Computed values

* orthorhombic LaYO3 [Pnma]: GGA-PBE theoretical band gap 4.37 eV
* Na7Fe3O10 [C2/m]: r²SCAN+U theoretical band gap 0.68 eV
* NbCl4 [C2/m]: r²SCAN+D4 theoretical band gap 1.26 eV
* Li3LaSb2 [P-3m1], spin-unpolarized: r²SCAN+rVV10 theoretical band gap 0.41 eV